| Crystal | System | Functional | Remark | Principal ¹⁷O hyperfine value (smallest in size) [MHz] | Principal ¹⁷O hyperfine value (middle in size) [MHz] | Principal ¹⁷O hyperfine value (largest in size) [MHz] | Core-polarization part of the isotropic ¹⁷O hyperfine coupling [MHz] |
|---|---|---|---|---|---|---|---|
| alpha-quartz silicon(IV) oxide | V(Si)-F(O), charge -2, spin 1/2, about C1 symmetry, nucleus: O with 2 Si at 1.61 to 1.81 Å, part of the defect, 3.88 Å from the atom with the most spin | HSE06 | HSE06, which gave the structure, may spread the hole too far | 0.19 | -0.21 | 0.23 | -0.01 |